Simulation summary

Task: estimate the r²SCAN result for HfCrBaO6 [P-1, no. 2].
Answer: formation energy -2.9 eV/atom

Q: What does r2SCAN+rVV10 give for Be2SiC2 [P-4m2, no. 115]?
A: The formation energy is -0.1 eV/atom.

Q: What does r²SCAN give for BeSrI4 [I41/a, no. 88]?
A: The formation energy is -1.2 eV/atom.

Q: What does r²SCAN give for SnCu6 [P63/m, no. 176]?
A: The formation energy is 0.0 eV/atom.

Task: estimate the r2SCAN+rVV10 result for CPN3 [Pnma, no. 62].
Answer: formation energy -0.1 eV/atom

Task: estimate the r2SCAN+rVV10 result for MoGeBi [Pm, no. 6].
Answer: formation energy 0.0 eV/atom

Q: What does r²SCAN give for Sr2GeO4 [P21/c, no. 14]?
A: The formation energy is -2.7 eV/atom.

Q: What does r²SCAN give for CuSiO [C2, no. 5]?
A: The formation energy is -1.5 eV/atom.

Q: What does r²SCAN give for OsV2O6 [P-421m] (no spin)?
A: The formation energy is -2.1 eV/atom.

Task: estimate the r2SCAN+rVV10 result for Mn2MgTe3 [I4/mmm, no. 139].
Answer: formation energy -0.6 eV/atom

Task: estimate the r²SCAN result for ZnSi2O5 [P6/mmm].
Answer: formation energy -2.4 eV/atom

Task: estimate the r2SCAN+rVV10 result for VNbO4F2 [P1, no. 1].
Answer: formation energy -2.9 eV/atom

Task: estimate the GGA-PBEsol result for Ti9ScTe12 [C2/m, no. 12].
Answer: formation energy -0.8 eV/atom

Task: estimate the r²SCAN result for Li4HgNiO3 [P4/mmm].
Answer: formation energy -1.4 eV/atom

Q: What does r2SCAN+rVV10 give for YIF8 [P21, no. 4]?
A: The formation energy is -2.8 eV/atom.

Task: estimate the r2SCAN+rVV10 result for Cu2PdLa [Pmma, no. 51].
Answer: formation energy -0.4 eV/atom

Task: estimate the r2SCAN+U+rVV10 result for Ni14O13F2 [R-3m, no. 166].
Answer: formation energy -1.3 eV/atom

Q: What does r²SCAN give for ZrAlAgS4 [Imma, no. 74]?
A: The formation energy is -1.2 eV/atom.

Q: What does r2SCAN+rVV10 give for SnPbCs2 [C2/c, no. 15]?
A: The formation energy is -0.4 eV/atom.

Task: estimate the r2SCAN+rVV10 result for Ga2Cu3Sb3 [P21/c, no. 14].
Answer: formation energy -0.1 eV/atom

Task: estimate the r2SCAN+rVV10 result for Cs4SnTe4 [I-42m].
Answer: formation energy -1.1 eV/atom

Task: estimate the r2SCAN+rVV10 result for Au2CSe [P1].
Answer: formation energy 0.0 eV/atom

Task: estimate the r²SCAN result for MgLiCsH4 [P63mc, no. 186].
Answer: formation energy -0.3 eV/atom

Q: What does r²SCAN give for Nb4TiTe2Se6 [P63/mmc, no. 194]?
A: The formation energy is -1.0 eV/atom.